First-principles data

According to AFQMC on the volume (with the RPA's size correction), CaB$_2$C$_2$ (I4/mcm) has an AFQMC bulk modulus of 110.1 GPa, a V$_0$ (AFQMC) of 10.61 Å³/atom and an AFQMC volume correction of 0.5 %. At the AFQMC on the volume (with the RPA's size correction) level, BaNb$_2$O$_{11}$P$_2$ (R$\bar{3}$m) shows an AFQMC bulk modulus of 81.2 GPa, a V$_0$ (AFQMC) of 14.55 Å³/atom and an AFQMC volume correction of -1.2 %. According to AFQMC on the volume (with the RPA's size correction), CsNaZn3O4 (Cm) has an AFQMC bulk modulus of 93.1 GPa, a V$_0$ (AFQMC) of 14.21 Å³/atom and an AFQMC volume correction of 0.2 %. According to AFQMC on the volume (with the RPA's size correction), TiGeF$_6$ (Fm$\bar{3}$m) has an AFQMC bulk modulus of 66 GPa, a V$_0$ (AFQMC) of 17.19 Å³/atom and an AFQMC volume correction of -0.1 %.